Calculated properties

Ba3Au2Hg2As4 (P-3m1) / HSE06 hybrid DFT / bulk modulus B0 52 GPa
rhombohedral Zn₆CdS₇ (R3m) / PET-OMAD-S (machine-learned potential) / bulk modulus B0 73 GPa
BaCrNiAs2 (I-4m2) / DFT (PBEsol) / bulk modulus B0 73 GPa
rhombohedral Mo₂VTi₂ (R3̄m) / HISS / bulk modulus B0 196 GPa
trigonal Sc₃Sb₂Se (P3̄m1) / PET-OMat-S (machine-learned potential) / bulk modulus B0 68 GPa
trigonal IrTlTe₂ (P3̄m1) / HSE06 hybrid DFT / bulk modulus B0 55 GPa
tetragonal CaNaBN₂ (I4̄m2) / N12 / bulk modulus B0 58 GPa
tetragonal AuRbS₂ (P4/mbm) / DFT (PBEsol) / bulk modulus B0 26 GPa